First-principles data

formula & symmetry & case & theory & remark & result \\
\hline
tetragonal BaAlGeF & No. 129 & r2SCAN structure & hybrid DFT (HSE06) & it may really have a gap in this method & ballistic conductance per unit area across the (001) plane 0.00277 ×10¹⁵ S/m²; ballistic conductance per unit area across the (100) plane 0.0907 ×10¹⁵ S/m²; ballistic conductance per unit area across the (110) plane 0.0957 ×10¹⁵ S/m²; ballistic conductance per unit area across the (101) plane 0.0834 ×10¹⁵ S/m²; ballistic conductance per unit area across the (111) plane 0.0916 ×10¹⁵ S/m² \\
a single Nb adatom on bare θ-TaN(0001), ending in Ta & - & - & transition-state theory on rev-vdW-DF2 & the same calculation in r2SCAN+rVV10 missed its lab check on barriers; only a scale, as the barrier is under 3 kT & single-path hopping rate in the most favourable direction at 400 °C 1.4e+11 s⁻¹ \\
bilayer of GaSe-type Ga2SSe (Se-Ga-Ga-S from the bottom) on H-MoTe2 in AbA BaaB stacking & - & sites lettered from the bottom, anions in capitals, strained to a common lattice & optB86b-vdW & not checked against measurements & valence band maximum with respect to the top-surface vacuum level -5.370 eV; E$_C$ − E$_{vac}$,top -4.379 eV \\
dissociative electron attachment to gas-phase WF$_4$ yielding F⁻ and WF$_3$ & - & - & r²SCAN-D4//ωB97X-D3(BJ) & not checked against measurements; a ground state's spin is unsure & minimum energy thermochemically required for the reaction at 0 K 2.27 eV \\
reaction CH$_4$* → CH$_3$* + H* on Ru(0001) precovered with 6.9 CH$_3$ per nm² & - & 1.02 nm² cell & rev-vdW-DF2 & - & d(C–H) at the transition state for the bond being cleaved 1.52 Å; TS imaginary mode frequency with a frozen slab (absolute value) 968 cm^-1; net Bader charge on the adsorbate in the activated complex -0.20 e; ZPE(TS) − ZPE(reactant state) -0.12 eV \\
clean TiN(100) & - & reaction WF6 → WF5* + F* at a full inhibitor layer of acetylacetone (enol) (bound by Hacac → C5H7O2* + ½ H2; 3.4 per nm²), less one molecule per cell,, 1.78 nm² cell & r²SCAN+rVV10 & not checked against measurements; the top may be a constrained point on the way into the layer & E$_{TS}$ relative to the separated reactants -1.02 eV; shift of the transition-state energy by the inhibitor, inhibited less uninhibited surface, each at its best site 2.10 eV \\
cubic Cu & No. 225 & 1/6[11-2](111) slip, under 3% compressive strain along the plane's normal, counting the work against that constant stress & DFT (r2SCAN) & not checked against measurements & unstable stacking fault energy γ$_{usf}$ with relaxation only normal to the slip plane 242 mJ/m²; position of the unstable stacking fault as a fraction of the slip vector (normal relaxation only) 0.53; theoretical shear strength from the maximum slope of the γ-surface slip path, with relaxation only perpendicular to the slip plane 4.90 GPa; γ-surface energy at the full slip vector, atoms relaxed only perpendicular to the slip plane 61.6 mJ/m² \\
bare W(110) & - & reaction Mo(NtBu)2(NMe2)2 → Mo(NtBu)(NMe2)2* + NtBu* (Mo(NtBu)2(NMe2)2 = bis(tert-butylimido)bis(dimethylamido)molybdenum) at a full inhibitor layer of trimethoxy(propyl)silane (bound by Si(nPr)(OMe)3 → SiC5H13O2* + CH2O* + ½ H2; 2.0 per nm²), less one molecule per cell,, 1.48 nm² cell, gas at 10 Pa & transition-state theory on r²SCAN+rVV10 & not checked against measurements; a higher saddle may lie on the way; the product can fall back, so it assumes a further step that takes 1 s; the reference layer relaxed to a lower form; with estimated vibrations & lg(r$_{net}$ / s⁻¹) per site, competing pathways excluded, T = 150 °C -8.8; lg(r$_{net}$ / s⁻¹) per site, competing pathways excluded, T = 250 °C -5.0; lg(r$_{net}$ / s⁻¹) per site, competing pathways excluded, T = 350 °C -6.5 \\
tetragonal Cr$_2$B & - & r2SCAN structure & HSE06 + Boltzmann transport with a constant mean free path & the same calculation in r2SCAN missed its lab check; the lattice has imaginary phonons at 295 K in one or more functionals; a component's sign depends on the scattering that is assumed; so anisotropic that a polycrystal's value can lie far from the mean & 295 K ordinary Hall coeff. (low field, B along a, − for electrons, + for holes) -3.74 ×10⁻¹⁰ m³/C; initial slope dρ_H/dB of the ordinary Hall resistivity at 295 K for B ∥ c (negative if electron-like) -3.30 ×10⁻¹⁰ m³/C; orientationally averaged weak-field ordinary Hall coefficient at 295 K -3.60 ×10⁻¹⁰ m³/C \\
solid C9H27ClGe4 (SMILES [CH3][Ge]([CH3])([CH3])[Ge]([Cl])([Ge]([CH3])([CH3])[CH3])[Ge]([CH3])([CH3])[CH3]) & - & molecular crystal, space group Pa-3, 8 formula units per primitive cell, hypothetical packing copied from the Si analogue & r²SCAN+rVV10//rev-vdW-DF2 & the same calculation in rev-vdW-DF2 missed its lab check on differences between like compounds & sublimation energy at 0 K without ZPE 102.9 kJ mol⁻¹; Δ$_{sub}$H at 298 K (approximated by static Δ$_{sub}$E − 2RT) 98.0 kJ mol⁻¹ \\
wurtzite AlN & No. 186 & complex of an O dopant on a N site and a B dopant on an Al site, in its lowest form at each charge & hybrid DFT (HSE06) & not checked against measurements & lowest eigenvalue of the elastic dipole tensor in charge state 0 (positive for lattice expansion) -13.4 eV; intermediate eigenvalue of the elastic dipole tensor in charge state 0 (positive for lattice expansion) -11.1 eV; elastic dipole tensor, max. principal value (q = 0, > 0 for expansion) 2.3 eV \\
electron-impact fragmentation of Fe(CO)$_2$(NO) gas into the anion Fe(CO)(NO)⁻ and the cation CO⁺ & - & - & B2GP-PLYP-D3(BJ)//ωB97X-D3(BJ) & not checked against measurements & minimum energy thermochemically required for the reaction at 0 K 13.88 eV \\
amorphous Si$_2$N$_2$O surface terminated with 1.7 NH$_2$, 3.4 OH and 3.4 NH groups per nm² & - & reaction O-H* + GeH4 → O-GeH3* + H2, 1.18 nm² cell, gas at 10 Pa & transition-state theory on ωB97M-V//r²SCAN+rVV10 & r2SCAN+rVV10 missed its lab check on sticking probabilities; its edge-sharing tetrahedra may be unusually reactive; one patch of a glass that a learned potential made; the slab has a lower form & E$_a$(from adsorbed state, 250 °C) in the Arrhenius rate law 1.67 eV; lg(k/s⁻¹) for the reaction starting from the adsorbed state, 250 °C -4.9; log10 of the reverse rate constant in s⁻¹ at 250 °C -6.5; log10 of the reaction probability at 250 °C -17.0 \\
FeSi-type RuSi & No. 198 & As dopant on a Si site & hybrid DFT (HSE06) & - & r$_{min}$(As–Ru), charge state q = +1 2.38 Å; off-centre displacement of the As atom at charge +1 0.00 Å; r$_{min}$(As–Ru), charge state q = 0 2.37 Å; off-centre displacement of the As atom at charge 0 0.01 Å \\
the reaction Al(CH3)Cl* → AlCl* + CH3* on Al-terminated θ-CuAl2(001) & - & - & RPBE//rev-vdW-DF2 & this method puts whole depositions too far uphill & reaction energy E$_{rxn}$, non-interacting separate adsorbates 0.39 eV \\
RuCp2 adsorbed on a free monolayer of WSe2 & - & coverage 0.66 per nm², intact & rev-vdW-DF2//r²SCAN+rVV10 & not checked against measurements & adsorption energy (negative if bound) -0.42 eV \\